Task: estimate the r2SCAN+rVV10 result for the reaction Mo(PhEt)2 → C16H19Mo* + H* (by C-H scission; Mo(PhEt)2 = bis(ethylbenzene)molybdenum) on clean (111) surface of platinum (1.07 nm² cell) (remark: crowded by its periodic images).
Answer: d_TS(C–H) of the bond cleaved in the reaction 1.72 Å and minimum possible magnitude of the transition state's imaginary frequency 476 cm^-1

Q: What does PBEsol give for rutile-structured TiO2 with Ti-site co-substitution of 1 Bi and 1 Ta per 8-f.u. supercell (lowest arrangement found, stress-free, space group Cm, the ideal rutile cell's axes a ≤ b, single domain at 0 K and fixed strain) (remark: the same calculation in r2SCAN+rVV10 missed its lab check; the cell is polar, so this may be a frozen ferroelectric's response; undoped rutile TiO2 comes out much too soft)?
A: The dielectric constant along c between fields of ±1 MV/cm is 76.8, the field-induced polarization at 1 MV/cm along c (stiffer field polarity) is 6.42 μC/cm², the energy storage density at 1 MV/cm in the stiffer direction along the c axis is 3.16 J/cm³, the field-induced polarisation along c at 1 MV/cm, softer sense is 7.00 μC/cm² and the stored energy density W at E = 1 MV/cm (E ∥ c, softer sense) is 3.55 J/cm³.

Task: estimate the HSE06-D3(BJ)//r2SCAN+rVV10 with a CCSD(T) cluster correction result for the etch step (*O)SiCl3 + HCl(g) + H2O(g) → *OH + H2O(g) + SiCl4(g) (HCl breaking the last Si-O back bond, with H2O as the proton's relay; once the site has reacted with 2 HCl) on amorphous SiO2 slab terminated with OH at an areal density of 4.1 nm⁻² (at the Si that starts bonded to O at 1.61, Cl at 2.01, Cl at 2.03 and Cl at 2.04 Å, whose 1.61 Å bond breaks, 1.45 nm² cell) (remark: r2SCAN+rVV10 missed its lab check on barriers; one patch of a glass that a learned potential made; one site of one small amorphous model; the surface is metastable, as it has a lower form).
Answer: ΔE_TS vs. isolated reactants 0.44 eV and reverse activation energy relative to the adsorbed products 0.65 eV

Task: estimate the ωB97M-V/SMD//B3LYP-D4 with no outer waters and a literature proton hydration energy result for the acid dissociation [Ge(C6H6O7)(OH)2(H2O)] ⇌ [Ge(C6H5O7)(OH)2(H2O)]⁻ + H⁺ in water (ligand, in any protonation state: citrate) (remark: this method missed its lab check; the method's mean absolute error on like measurements is 4.1 log units).
Answer: ionisation constant pKa at 25 °C -4.0 and standard Gibbs free energy of reaction at 25 °C -23.1 kJ/mol

Q: What does PBEsol ΔSCF on r2SCAN geometries give for a complex of a substitutional O impurity at the N site and a substitutional Ge impurity at the Ga site (O_N–Ge_Ga) in wurtzite GaN (charge 0, atom: O with 3 Ga at 1.88 to 1.89 Å, part of the defect) (remark: such values missed their lab check)?
A: The ΔE_B(O 1s) relative to O_N (q = +1) is -1.82 eV.

Q: What does CCSD(T)//ωB97X-D3(BJ) give for the gas-phase dissociative electron attachment e⁻ + 1,3-C4H6 → CH2CHCCH2⁻ + H (parent molecule: 1,3-butadiene) (remark: not checked against measurements)?
A: The thermochemical threshold at 0 K is 3.56 eV.

Task: estimate the LAK on r2SCAN geometries result for an In atom (bonded to 5 O; 3.92 Å from the defect) at interstitial H (charge -1; as H on metal; nearest metals Ga at 1.7 Å, In at 1.9 Å, In at 3.0 Å, Ga at 3.0 Å and In at 3.2 Å) in a-In–Ga–Zn–O with cation ratio In:Ga:Zn = 2:1:2 (remark: such values missed their lab check, which had only other elements; a learned potential made the glass; usually not the lowest form at this charge).
Answer: ¹¹⁵In NMR quadrupolar coupling parameter C_Q 257 MHz

Q: What does r2SCAN give for a free-standing 0.48 nm diameter [0001] nanowire of MoP [P-6m2] (4 atoms per repeat, as Mo2P2)?
A: The fraction of bulk bonds broken in the ideal cut (bond cutoff 2.94 Å) is 50 % and the fraction of atoms with CN < CN_bulk in the ideal bulk-truncated structure is 100 %.

Task: estimate the B2GP-PLYP-D3(BJ)//ωB97X-D3(BJ) result for H atom loss from gaseous S(O)H2 to form S(O)H (remark: not checked against measurements).
Answer: bond dissociation energy at 0 K 2.32 eV

Task: estimate the optB88-vdW//rev-vdW-DF2 result for NH2* → NH* + H* on Ir(211) at a NH precoverage of 9.1 nm⁻² (1.09 nm² cell) (remark: not checked against measurements; the layer rearranges into a higher form than its reference, and a lower one may exist).
Answer: ΔE_r (each adsorbed species calculated separately) 0.68 eV

Task: estimate the ωB97M(2) with measured sublimation enthalpies result for the reaction Rh(EtCp)(chd)(g) + 39/4 O2(g) → Rh(s) + C6H6(g) + 7 CO2(g) + 11/2 H2O(g) (chd: 1,3-cyclohexadiene) (remark: the same calculation in ωB97M-V missed its lab check).
Answer: reaction enthalpy ΔH at T = 298 K -42.26 eV

Task: estimate the HSE06 ΔSCF on r2SCAN+rVV10 geometries result for a surface O atom (bonded to 2 Hf, and to Al of the adsorbate; 1.6 Å below the adsorbate-free surface's top heavy atom) beside intact adsorbed AlCl3 on amorphous HfO2 with 6.7 OH per nm² (coverage 0.84 per nm²) (remark: its lab check passed, but had no case like this; one small patch, and a learned potential made the glass; a bond of the surface opens).
Answer: O 1s binding energy (referenced to the vacuum level of the adsorbate-free surface, calibrated to one measured line) 535.28 eV and binding energy offset of the oxygen 1s photoemission peak from the substrate's own peak 0.93 eV

Task: estimate the r2SCAN result for an O atom (bonded to 2 In and 1 Zn; 3.80 Å from the defect) at an O vacancy (charge +2; the missing O was bonded to 2 In and 2 Zn; nearest metals Zn at 1.8 Å, Zn at 2.1 Å, In at 2.3 Å, In at 2.7 Å and Ga at 3.3 Å) in a-In–Ga–Zn–O with cation ratio In:Ga:Zn = 2:1:1 (remark: such values missed their lab check; a learned potential made the glass; includes a lasting rearrangement of the glass; the sign means little, as η is near 1).
Answer: nuclear quadrupole coupling constant C_Q of ¹⁷O 1.64 MHz and asymmetry η_Q of the quadrupole coupling tensor 0.95

Q: What does PBEsol give for wz-Al0.67Sc0.33N:Zn,Si with 2.08% Zn and 2.08% Si as percentages of all cation sites (stress-free, one quasi-random Al30Sc16SiZnN48 cell) (remark: the same calculation in r2SCAN+rVV10 missed its lab check)?
A: The k_t² is 23.6 %.

Q: What does PBE0-D3(BJ)//ωB97X-D3(BJ) give for the Mn(OH)⁺ + OH⁻ channel in the electron-impact ion-pair dissociation of gas-phase Mn(OH)2 (remark: not checked against measurements)?
A: The thermochemical threshold at 0 K is 10.14 eV.

Q: What does r2SCAN+rVV10 give for a surface In atom (bonded to 4 O, and to O of the adsorbate; 1.4 Å below the adsorbate-free surface's top heavy atom) beside reacted CO2 (turned into CHO3 (with OH from the slab, on In and Zn)) on amorphous InGaZnO4 surface with OH at an areal density of 6.9 nm⁻² (coverage 0.86 per nm²) (remark: one small patch, and a learned potential made the glass; the surface is metastable, as it has a lower form; other products may be lower)?
A: The length of the shortest indium–oxygen bond is 2.02 Å, the largest bond length d(In–O) is 2.17 Å and the interatomic distance of the In-O bond (substrate to adsorbate) is 2.14 Å.